Simulation summary

[r2SCAN+rVV10] Sb₂₃As₁₇P₉Se₅₁ glass (remark: a learned potential made the glass): electronic dielectric constant = 11.5, static dielectric constant = 24.5